Simulation summary

[GGA-PBEsol] Sc4CNO2 (space group I4/mmm, #139), (100) face, 9.0 Å film: surface energy = 1.21 J/m²
[r²SCAN+rVV10] AgAlO2 (space group P63/mmc, #194), palladium substitutional on aluminum, 1 in 8: net spin moment of the cell = 1 μB, largest spin moment on one atom = 0.622 μB
[r²SCAN+D3(BJ)] CuSiO3 (space group Pmma, #51) (remark: not the ground state): largest spin moment on one atom = 0.722 μB
[rev-vdW-DF2] RuRh2Ga3 (space group P4/mmm, #123), neutral ruthenium on the rhodium site, 24-atom cell: density of states within about 0.4 eV of the Fermi level = 0.397 states/eV per atom
[HSE12] double perovskite La2FeCoO6 (space group R-3, #148), (11-20) face, 5.4 Å film: net moment = 0.70 μB per atom
[HSE] Nb3Mo3PtAl (space group R3, #146), mercury substitutional on aluminum, 1 in 4: substitution energy = 1.86 eV
[rev-vdW-DF2] Ti2TaAlC2 (space group P-3m1), Cd substituting for Al, 25% Cd: density of states within about 0.4 eV of the Fermi level = 0.381 states/eV per atom
[optB88-vdW] K2PbSSe (space group P21/m), (010) surface, 6.5 Å film: calculated band gap = 2.16 eV
[HSE] SrCuBiSe3 (space group P-1), neutral Bi-on-Sr antisite, 36-atom cell, from the pure elements (remark: doubtful: it includes the strain energy of another functional's geometry): defect formation energy = 4.80 eV
[GGA-PBEsol] Sc5Ir4Ga (space group P4/mmm, #123), (110) face, 4.5 Å film: surface energy = 1.65 J/m²
[LDA] NbOBrI2 (space group C2, #5), tin substitutional on niobium, 16.7% Sn (remark: doubtful): net spin moment of the cell = 0.001 μB, largest spin moment on one atom = 0.000 μB
[GW (G0W0@PBEsol)] KH3O2 (space group P21/c), Rb substituting for K, 1 in 8: calculated widest gap near the Fermi level = 7.115 eV, calculated gap between filled and empty levels = 7.115 eV
[r²SCAN+rVV10] Nb2W2STe7 (space group P3m1): density of states within about 0.4 eV of the Fermi level = 0.465 states/eV per atom
[HSE] Ta4NiAl (space group P4/mcc), neutral He interstitial, 24-atom cell, from the pure elements (remark: doubtful: it includes the strain energy of another functional's geometry): defect formation energy = 3.64 eV
[HSE] Cs4RuO4 (space group C2/m, #12): volume = 25.1 Å³ per atom
[HSE] HfTi2VO8, (001) slab, about 10 Å thick (on the ordered crystal's own axes), with Se for the outermost O: calculated band gap = 0.00 eV
[SevenNet-l3i5 (machine-learned potential)] Sc5BiTe4 (space group Immm, #71), (010) face, 8.8 Å film: surface energy = 0.31 J/m²
[HSE] InGaAl3Sb5 (space group Imm2, #44), (010) face, 6.6 Å film: calculated band gap = 0.46 eV
[r²SCAN] Ti3TaAl2C2 (space group P3m1, #156), boron substitutional on carbon (next to 6 Ti), 25% B: density of states within about 0.4 eV of the Fermi level = 0.437 states/eV per atom
[r²SCAN] Pt5Al (space group C2/m, #12), zinc substitutional on platinum (site 2 of 3), 1 in 30: lattice constant a = 11.88 Å, lattice constant b = 2.820 Å, lattice constant c = 5.547 Å, mean distance from the doped site to its 12 nearest neighbours = 2.771 Å, change in volume per atom = -0.121 %
[LDA] Sc5AlN6 (space group Pmmm, #47), neutral oxygen interstitial defect, 48-atom cell: calculated gap between filled and empty levels = 0.172 eV
[SCAN+rVV10] A15 Mo3Ir, rhodium substitutional on iridium, 1 in 8: substitution energy = 0.63 eV
[GGA-PBEsol] CuCd2InSe4 (space group Cm, #8), (010) face, 10.5 Å film: ionization potential = 4.94 eV
[r²SCAN+D3(BJ)] AsNbO4 (space group P-1), neutral Nb interstitial, 36-atom cell: largest shift of a host atom = 1.286 Å